Simulation summary

Q: What does DFT (r2SCAN) give for Sr3Si5 [Fdd2]?
A: The 3p orbital population per Si atom (occupied states) is 3.3 and the occupied Si 3p band centre relative to E_F is -2.62 eV.

Q: What does DFT (r2SCAN) give for SrCaMg2Au4 [R-3m]?
A: The 5d orbital population per Au atom (occupied states) is 9.8 and the occupied Au 5d band centre relative to E_F is -4.87 eV.

Task: estimate the DFT (r2SCAN) result for CaYNi2Ge4 [Amm2].
Answer: 4d orbital population per Y atom (occupied states) 2.1, occupied Y 4d band centre relative to E_F -2.83 eV, 3d orbital population per Ni atom (occupied states) 8.9, occupied Ni 3d band centre relative to E_F -2.32 eV, 4s orbital population per Ge atom (occupied states) 1.4 and occupied Ge 4s band centre relative to E_F -9.08 eV

Task: estimate the r²SCAN+rVV10 result for C16H14BrNO4 [P2_1].
Answer: 2p orbital population per N atom (occupied states) 3.5, N 2p-band center vs. VBM (occupied states) -5.13 eV, 4p orbital population per Br atom (occupied states) 5.0 and Br 4p-band center vs. VBM (occupied states) -2.60 eV

Task: estimate the DFT (r2SCAN) result for ordered Sc1.5Al0.5N [P6_3/mmc].
Answer: 3d orbital population per Sc atom (occupied states) 1.6, occupied Sc 3d band centre relative to E_F -2.86 eV, 3p orbital population per Al atom (occupied states) 2.4, occupied Al 3p band centre relative to E_F -2.05 eV, 2p orbital population per N atom (occupied states) 4.2 and occupied N 2p band centre relative to E_F -3.94 eV

Task: estimate the r²SCAN+rVV10 result for C18H14N2O4Zn [C2/c].
Answer: 2p orbital population per C atom (occupied states) 2.7, C 2p-band center vs. VBM (occupied states) -4.64 eV, 2p orbital population per O atom (occupied states) 4.8 and O 2p-band center vs. VBM (occupied states) -2.55 eV

Task: estimate the r²SCAN+rVV10 result for C9H18N4O6 [P1].
Answer: 2p orbital population per C atom (occupied states) 2.4, C 2p-band center vs. VBM (occupied states) -5.12 eV, 1s orbital population per H atom (occupied states) 0.6, H 1s-band center vs. VBM (occupied states) -5.90 eV, 2p orbital population per O atom (occupied states) 4.7 and O 2p-band center vs. VBM (occupied states) -3.09 eV

Task: estimate the DFT (r2SCAN) result for ScRh3Ge2 [P6_3/mmc].
Answer: 4p orbital population per Ge atom (occupied states) 2.8 and occupied Ge 4p band centre relative to E_F -4.03 eV

Task: estimate the DFT (r2SCAN) result for PtSbS [P2_13].
Answer: 3p orbital population per S atom (occupied states) 4.6 and occupied S 3p band centre relative to E_F -4.68 eV

Q: What does r²SCAN+rVV10 give for KTlCdCl4 [P2_1/m]?
A: The 3p orbital population per K atom (occupied states) is 6.0, the K 3p-band center vs. VBM (occupied states) is -11.64 eV, the 6s orbital population per Tl atom (occupied states) is 2.0, the Tl 6s-band center vs. VBM (occupied states) is -2.72 eV, the 6p orbital population per Tl atom (occupied states) is 0.7 and the 4d orbital population per Cd atom (occupied states) is 10.

Q: What does DFT (r2SCAN) give for Nb4V2Si5 [Ibam]?
A: The 4d orbital population per Nb atom (occupied states) is 4.4, the occupied Nb 4d band centre relative to E_F is -2.80 eV, the 3d orbital population per V atom (occupied states) is 4.0, the occupied V 3d band centre relative to E_F is -2.17 eV, the 3p orbital population per Si atom (occupied states) is 2.8 and the occupied Si 3p band centre relative to E_F is -3.94 eV.

Q: What does DFT (r2SCAN) give for hexagonal Gd2O3 [P-3m1]?
A: The 5d orbital population per Gd atom (occupied states) is 1.2, the Gd 5d-band center vs. VBM (occupied states) is -2.31 eV, the 4f orbital population per Gd atom (occupied states) is 7.1, the Gd 4f-band center vs. VBM (occupied states) is -2.16 eV, the 2p orbital population per O atom (occupied states) is 4.9 and the O 2p-band center vs. VBM (occupied states) is -1.69 eV.

Q: What does DFT (r2SCAN) give for Ca6Ge2O [P2_1/c]?
A: The 4s orbital population per Ge atom (occupied states) is 1.7, the Ge 4s-band center vs. VBM (occupied states) is -7.82 eV, the 4p orbital population per Ge atom (occupied states) is 4.5, the Ge 4p-band center vs. VBM (occupied states) is -1.53 eV, the 2p orbital population per O atom (occupied states) is 5.4 and the O 2p-band center vs. VBM (occupied states) is -5.03 eV.

Q: What does r²SCAN+rVV10 give for La2YCBi [P4/mmm]?
A: The 5d orbital population per La atom (occupied states) is 2.2, the 4f orbital population per La atom (occupied states) is 0.2, the occupied La 4f band centre relative to E_F is -1.71 eV, the 4d orbital population per Y atom (occupied states) is 1.8, the 2p orbital population per C atom (occupied states) is 3.2 and the occupied C 2p band centre relative to E_F is -2.22 eV.

Q: What does r²SCAN+rVV10 give for C15H16Cl4S2Sn [C2/c]?
A: The 3p orbital population per S atom (occupied states) is 4.0, the 3p orbital population per Cl atom (occupied states) is 5.5 and the Cl 3p-band center vs. VBM (occupied states) is -2.28 eV.

Task: estimate the DFT (r2SCAN) result for NbRhGa2 [P4/mmm].
Answer: 4d orbital population per Nb atom (occupied states) 4.3, occupied Nb 4d band centre relative to E_F -2.42 eV, 4d orbital population per Rh atom (occupied states) 8.4, occupied Rh 4d band centre relative to E_F -3.04 eV, 4s orbital population per Ga atom (occupied states) 1.0 and occupied Ga 4s band centre relative to E_F -7.73 eV

Task: estimate the r²SCAN+rVV10 result for BiPSe4 [C2/c].
Answer: 6s orbital population per Bi atom (occupied states) 2.0, Bi 6s-band center vs. VBM (occupied states) -10.44 eV, 6p orbital population per Bi atom (occupied states) 2.3, 3p orbital population per P atom (occupied states) 2.9, 4p orbital population per Se atom (occupied states) 4.4 and Se 4p-band center vs. VBM (occupied states) -2.26 eV

Q: What does DFT (r2SCAN) give for LaCO [C2/m]?
A: The 5d orbital population per La atom (occupied states) is 1.2, the La 5d-band center vs. VBM (occupied states) is -1.91 eV, the 4f orbital population per La atom (occupied states) is 0.2, the La 4f-band center vs. VBM (occupied states) is -1.14 eV, the 2p orbital population per C atom (occupied states) is 2.8 and the C 2p-band center vs. VBM (occupied states) is -1.30 eV.

Q: What does DFT (r2SCAN) give for CaH4P2O8 [P-1]?
A: The 1s orbital population per H atom (occupied states) is 0.4, the H 1s-band center vs. VBM (occupied states) is -7.34 eV, the 3p orbital population per P atom (occupied states) is 1.1, the P 3p-band center vs. VBM (occupied states) is -5.01 eV, the 2p orbital population per O atom (occupied states) is 5.1 and the O 2p-band center vs. VBM (occupied states) is -2.73 eV.

Task: estimate the DFT (r2SCAN) result for Sc8IrZn2 [C2/m].
Answer: 3d orbital population per Sc atom (occupied states) 1.9, occupied Sc 3d band centre relative to E_F -1.56 eV, 5d orbital population per Ir atom (occupied states) 8.1, occupied Ir 5d band centre relative to E_F -3.35 eV, 3d orbital population per Zn atom (occupied states) 9.9 and occupied Zn 3d band centre relative to E_F -7.42 eV

Task: estimate the DFT (r2SCAN) result for Sc2Nb3Ge4 [Pnma].
Answer: 3d orbital population per Sc atom (occupied states) 1.9, occupied Sc 3d band centre relative to E_F -1.88 eV, 4d orbital population per Nb atom (occupied states) 4.4, occupied Nb 4d band centre relative to E_F -2.18 eV, 4s orbital population per Ge atom (occupied states) 1.3 and occupied Ge 4s band centre relative to E_F -9.12 eV

Task: estimate the DFT (r2SCAN) result for MgRuIrSb [F-43m].
Answer: 5p orbital population per Sb atom (occupied states) 3.4 and occupied Sb 5p band centre relative to E_F -5.88 eV

Q: What does DFT (r2SCAN) give for TaVSb4 [Cm]?
A: The 5d orbital population per Ta atom (occupied states) is 4.3, the occupied Ta 5d band centre relative to E_F is -2.44 eV, the 3d orbital population per V atom (occupied states) is 4.1, the occupied V 3d band centre relative to E_F is -1.61 eV, the 5s orbital population per Sb atom (occupied states) is 1.6 and the occupied Sb 5s band centre relative to E_F is -9.59 eV.

Q: What does DFT (r2SCAN) give for CeOSe [P4/nmm]?
A: The 4p orbital population per Se atom (occupied states) is 4.4 and the Se 4p-band center vs. VBM (occupied states) is -2.11 eV.